## Sr₄EuCl₁₀ (I4/mmm, no. 139)
r2SCAN + spin-orbit coupling results
orbital moment of Eu for c-axis magnetisation: 0.005 μ_B
Eu orbital moment for magnetization along the a axis: 0.004 μ_B

## Sr2PtTiO6 (I4/m)
r2SCAN + spin-orbit coupling results
remark: The undoped crystal's own electrons and holes change the coefficient by 10 μV/K or more up to 10¹⁸ per cm³ at 900 K, and the second set's often at heavier doping and lower temperature too. Those values hang on the gap, and on giving electrons and holes the same relaxation time. r2SCAN usually makes a gap too narrow. HSE06 gives these bands a gap of 2.48 eV
undoped c-axis Seebeck coefficient at 600 K: -63 μV K⁻¹

## Ba₈Au₂Si (Cm, no. 8)
r²SCAN results
EFG tensor eigenvalue Vzz for Au: -17.6 ×10²¹ V/m²
EFG asymmetry (Au): 0.44
Au NQCC (absolute value): 233 MHz
highest zero-field quadrupole resonance frequency of the Au nuclei: 120 MHz

## 3R-molybdenum disulfide, Nb substitutional on Mo
HSE06 results
charge-state transition level (0/-1) referenced to the VBM: 0.08 eV
charge-state transition level (0/-1) under the CBM: 1.20 eV

## Ca2Fe2O7 (Fd-3m)
r²SCAN results
Curie temperature TC: 54 K
mean-field estimate of the ordering temperature: 129 K
Curie-Weiss temperature θCW: 129 K
magnon energy bandwidth: 42 meV

## GaAs/In0.4375Al0.4375Ga0.125P on GaAs(001)
HSE06 + spin-orbit coupling results
band offset CBM(In₀.₄₃₇₅Al₀.₄₃₇₅Ga₀.₁₂₅P) − CBM(GaAs): 0.221 eV

## interface of Al₀.₁₈₇₅Ga₀.₈₁₂₅As₀.₅₆₂₅Sb₀.₄₃₇₅ with In₀.₀₆₂₅Ga₀.₉₃₇₅P₀.₅Sb₀.₅, pseudomorphic on GaAs(001)
HSE06 + spin-orbit coupling results
remark: the electron barrier from the first layer into the second and hole barrier from the first layer into the second missed their lab checks
band offset CBM(In₀.₀₆₂₅Ga₀.₉₃₇₅P₀.₅Sb₀.₅) − CBM(Al₀.₁₈₇₅Ga₀.₈₁₂₅As₀.₅₆₂₅Sb₀.₄₃₇₅): -0.013 eV

## Sc₆Fe₂Ga (Immm, no. 71)
r2SCAN + spin-orbit coupling results
magnetic anisotropy constant K: 0.022 MJ/m³
magneto-crystalline anisotropy energy E_MCA: 0.012 meV per magnetic atom

## Y₂ScZnC (P4/mmm, no. 123)
r²SCAN results
N(EF): 0.61 per eV per atom
bare Sommerfeld coefficient: 7.20 mJ/(mol K²)

## cubic Laves phase MgCu₂ (111)/hexagonal CaAgAs (101̄0) junction
r2SCAN+rVV10 results
interfacial dipole energy: 0.79 eV

## AgMnAs₂O₇ (C2, no. 5)
r2SCAN + spin-orbit coupling results
orbital magnetic moment of silver with spins along [0.46 0 1]: 0.009 μ_B
orbital magnetic moment of manganese with spins along [0.46 0 1]: -0.019 μ_B

## Y₃Mg₃Cu₂Au (P6̄2m, no. 189)
r²SCAN results
EFG tensor eigenvalue Vzz for Au: 6.48 ×10²¹ V/m²
EFG asymmetry (Au): 0.00